Task: estimate the r²SCAN+rVV10 result for a single Pt adatom on free-standing pristine monolayer h-BN under 2% biaxial tensile strain (remark: this method missed its lab check).
Answer: binding energy (at its deepest site, against the free atom, positive if bound) 1.85 eV, energy relative to the free atom (at the transition state for passing through) 3.81 eV, energy relative to bulk Pt (at its deepest site) 4.26 eV and energy relative to bulk Pt (at the transition state for passing through) 9.92 eV

Q: What does HSE06+rVV10 on r²SCAN+rVV10 geometries give for one Rh atom on free-standing monolayer 1H-MoS2 with a 21.8° tilt boundary of pentagons and heptagons, with S-S bonds (remark: the same calculation in r2SCAN+rVV10 missed its lab check)?
A: The binding energy (at its deepest site, against the free atom, positive if bound) is 6.46 eV, the energy relative to the free atom (at the transition state for passing through) is -4.43 eV, the energy relative to an adatom on the pristine sheet (at its deepest site) is -3.82 eV and the energy relative to an adatom on the pristine sheet (at the transition state for passing through) is -1.78 eV.

Task: estimate the r²SCAN+rVV10 result for an isolated Mn adatom on free-standing graphene containing a Stone-Wales defect (remark: this method missed its lab check).
Answer: binding energy (at its deepest site, against the free atom, positive if bound) 1.10 eV, energy relative to the free atom (at the transition state for passing through) 2.39 eV, energy relative to bulk Mn (at its deepest site) 2.36 eV, energy relative to bulk Mn (at the transition state for passing through) 5.85 eV, energy relative to an adatom on the pristine sheet (at its deepest site) -0.69 eV and energy relative to an adatom on the pristine sheet (at the transition state for passing through) 2.80 eV

Task: estimate the HSE06+rVV10 on r²SCAN+rVV10 geometries result for single Ir atom on freestanding 1H-WS$_2$ monolayer with two adjacent S column vacancies (four S atoms missing) (remark: the same calculation in r2SCAN+rVV10 missed its lab check).
Answer: binding energy (at its deepest site, against the free atom, positive if bound) 5.63 eV, energy relative to the free atom (at the transition state for passing through) -4.43 eV, energy relative to an adatom on the pristine sheet (at its deepest site) -2.94 eV and energy relative to an adatom on the pristine sheet (at the transition state for passing through) -1.75 eV

Q: What does HSE06+rVV10 on r²SCAN+rVV10 geometries give for one Na atom on free-standing graphene with a 21.8° tilt boundary of pentagons and heptagons (remark: the same calculation in r2SCAN+rVV10 missed its lab check)?
A: The binding energy (at its deepest site, against the free atom, positive if bound) is 1.34 eV, the energy relative to the free atom (at the transition state for passing through) is 9.12 eV, the energy relative to an adatom on the pristine sheet (at its deepest site) is -0.55 eV and the energy relative to an adatom on the pristine sheet (at the transition state for passing through) is 9.92 eV.

Q: What does RPBE on r²SCAN+rVV10 geometries give for one Ag atom on free-standing graphene with a single C vacancy, at 2% biaxial tension (remark: the same calculation in r2SCAN+rVV10 missed its lab check)?
A: The binding energy (at its deepest site, against the free atom, positive if bound) is 1.55 eV, the energy relative to the free atom (at the transition state for passing through) is 1.07 eV, the energy relative to an adatom on the pristine sheet (at its deepest site) is -1.81 eV and the energy relative to an adatom on the pristine sheet (at the transition state for passing through) is 0.82 eV.

Task: estimate the RPBE on r²SCAN+rVV10 geometries result for one Fe atom on free-standing monolayer h-BN with a single B vacancy whose 3 rim atoms are replaced by O (remark: the same calculation in r2SCAN+rVV10 missed its lab check).
Answer: binding energy (at its deepest site, against the free atom, positive if bound) -0.06 eV, energy relative to the free atom (at the transition state for passing through) 1.82 eV, energy relative to an adatom on the pristine sheet (at its deepest site) -0.09 eV and energy relative to an adatom on the pristine sheet (at the transition state for passing through) 1.67 eV

Q: What does r²SCAN give for the Mo-P pair (Mo on Cu's site and P on Cu's site) in Cu (space group Fm-3m) (108-site supercell, 3.58 Å apart, on lattice sites 3.57 Å apart, sharing 4 host neighbours) (remark: this method missed its lab check on indium's pairs in Cu and Ag)?
A: The binding energy (positive if they attract) is -0.133 eV.

Task: estimate the r²SCAN+rVV10 result for isolated aluminum atom on a free-standing hexagonal BN monolayer with a quadruple vacancy, formed by removing one B atom and the three atoms bonded to it (remark: this method missed its lab check).
Answer: binding energy (at its deepest site, against the free atom, positive if bound) 1.37 eV, energy relative to the free atom (at the transition state for passing through) 0.23 eV, energy relative to bulk Al (at its deepest site) 2.36 eV, energy relative to bulk Al (at the transition state for passing through) 3.96 eV, energy relative to an adatom on the pristine sheet (at its deepest site) -1.07 eV and energy relative to an adatom on the pristine sheet (at the transition state for passing through) 0.53 eV

Q: What does rev-vdW-DF2 on r²SCAN+rVV10 geometries give for one Al atom on free-standing graphene with a six-atom hole (one ring) (remark: the same calculation in r2SCAN+rVV10 missed its lab check)?
A: The binding energy (at its deepest site, against the free atom, positive if bound) is 6.82 eV and the energy relative to an adatom on the pristine sheet (at its deepest site) is -5.68 eV.

Q: What does RPBE on r²SCAN+rVV10 geometries give for free-standing h-BN monolayer with one six-membered ring removed, plus one Nb adatom (remark: the same calculation in r2SCAN+rVV10 missed its lab check)?
A: The binding energy (at its deepest site, against the free atom, positive if bound) is 6.86 eV and the energy relative to an adatom on the pristine sheet (at its deepest site) is -6.39 eV.

Q: What does HSE06+rVV10 on r²SCAN+rVV10 geometries give for single Ag adatom on a free-standing h-BN monolayer containing a single N vacancy (remark: the same calculation in r2SCAN+rVV10 missed its lab check)?
A: The binding energy (at its deepest site, against the free atom, positive if bound) is 2.02 eV, the energy relative to the free atom (at the transition state for passing through) is 1.60 eV, the energy relative to an adatom on the pristine sheet (at its deepest site) is -1.84 eV and the energy relative to an adatom on the pristine sheet (at the transition state for passing through) is 1.78 eV.

Task: estimate the RPBE on r²SCAN+rVV10 geometries result for single K atom on Se-deficient freestanding monolayer 1H-WSe$_2$, two neighbouring Se atoms removed from the top surface (remark: the same calculation in r2SCAN+rVV10 missed its lab check).
Answer: binding energy (at its deepest site, against the free atom, positive if bound) 1.75 eV, energy relative to the free atom (at the transition state for passing through) 6.43 eV, energy relative to an adatom on the pristine sheet (at its deepest site) -1.29 eV and energy relative to an adatom on the pristine sheet (at the transition state for passing through) 6.89 eV

Task: estimate the r²SCAN+rVV10 result for single-atom Cu on a suspended graphene sheet with a 4N-substituted divacancy rim (remark: this method missed its lab check).
Answer: binding energy (at its deepest site, against the free atom, positive if bound) 6.04 eV, energy relative to bulk Cu (at its deepest site) -1.90 eV and energy relative to an adatom on the pristine sheet (at its deepest site) -5.41 eV

Task: estimate the rev-vdW-DF2 on r²SCAN+rVV10 geometries result for one phosphorus atom on free-standing single-layer hexagonal BN containing a single nitrogen vacancy (the relaxed defect's two sides differ, and one is called the upper) (remark: barely checked against measurements).
Answer: binding energy (at its deepest site, against the free atom, positive if bound) 7.18 eV and energy relative to an adatom on the pristine sheet (at its deepest site) -7.02 eV

Task: estimate the PBEsol on rescaled r²SCAN geometries result for the N-O pair (N off-centre on a vacant Ni site and O off-centre on a vacant Ni site) in NiAl (space group Pm-3m) (CsCl type structure, 108-site supercell) (remark: not checked against measurements; may include binding to the vacancies beside the guests; the two sharing one site, which wasn't tried, may be lower; the interaction reaches far, so further shells and periodic images may matter).
Answer: binding energy (of the most stable configuration found, positive if they attract) 1.249 eV

Task: estimate the RPBE on rescaled r²SCAN geometries result for the B_i-N_i defect pair in Al (space group Fm-3m) (cell with 108 lattice sites, solute–solute distance 3.27 Å, 1 bridging host atom, B 6-fold and N 4-fold coordinated to Al) (remark: not checked against measurements; takes r2SCAN's k-mesh correction, which is too large for this functional).
Answer: binding energy (positive if they attract) 0.211 eV

Q: What does rev-vdW-DF2 on r²SCAN+rVV10 geometries give for one Ir atom on free-standing pristine monolayer 1T-PtS2 (remark: the same calculation in r2SCAN+rVV10 missed its lab check)?
A: The binding energy (at its deepest site, against the free atom, positive if bound) is 4.92 eV and the energy relative to the free atom (at the transition state for passing through) is -1.92 eV.

Task: estimate the HSE06+rVV10 on r²SCAN+rVV10 geometries result for one Au atom on free-standing monolayer 1H-MoS$_2$ with one S vacancy in the top face, under 6% biaxial tensile strain (remark: the same calculation in r2SCAN+rVV10 missed its lab check).
Answer: binding energy (at its deepest site, against the free atom, positive if bound) 3.57 eV and energy relative to an adatom on the pristine sheet (at its deepest site) -2.47 eV

Q: What does HSE06+rVV10 on r²SCAN+rVV10 geometries give for single W atom on freestanding pristine monolayer 1H-MoSe$_2$ (remark: the same calculation in r2SCAN+rVV10 missed its lab check; a lower state that displaces an atom of the sheet isn't counted)?
A: The binding energy (at its deepest site, against the free atom, positive if bound) is 3.05 eV.

Q: What does r²SCAN+rVV10 give for one manganese atom on an unsupported, defect-free monolayer of GaSe (remark: this method missed its lab check)?
A: The binding energy (at its deepest site, against the free atom, positive if bound) is 1.36 eV, the energy relative to the free atom (at the transition state for passing through) is -0.18 eV, the energy relative to bulk Mn (at its deepest site) is 2.09 eV and the energy relative to bulk Mn (at the transition state for passing through) is 3.28 eV.

Q: What does PBEsol on rescaled r²SCAN geometries give for the pair of off-center substitutional O atoms on Ir sites in Ir (space group Fm-3m) (108-site supercell, 5.82 Å apart, on lattice sites 4.72 Å apart, sharing no host neighbours, each O beside 3 Ir) (remark: the same calculation in r2SCAN missed its lab check on indium's pairs in Cu and Ag; may include binding to the vacancy beside O; the interaction reaches far, so further shells and periodic images may matter)?
A: The binding energy (positive if they attract) is 0.059 eV.

Task: estimate the rev-vdW-DF2 on r²SCAN+rVV10 geometries result for single-atom Bi on a suspended graphene sheet with a 4N-substituted divacancy rim (remark: the same calculation in r2SCAN+rVV10 missed its lab check).
Answer: binding energy (at its deepest site, against the free atom, positive if bound) 3.08 eV, energy relative to the free atom (at the transition state for passing through) 0.60 eV, energy relative to an adatom on the pristine sheet (at its deepest site) -2.90 eV and energy relative to an adatom on the pristine sheet (at the transition state for passing through) 0.78 eV

Q: What does RPBE on r²SCAN+rVV10 geometries give for one Bi atom on free-standing monolayer GaSe with one Se vacancy in the upper face (remark: the same calculation in r2SCAN+rVV10 missed its lab check; may not be converged)?
A: The binding energy (at its deepest site, against the free atom, positive if bound) is 1.81 eV, the energy relative to the free atom (at the transition state for passing through) is 1.17 eV, the energy relative to an adatom on the pristine sheet (at its deepest site) is -1.89 eV and the energy relative to an adatom on the pristine sheet (at the transition state for passing through) is 1.09 eV.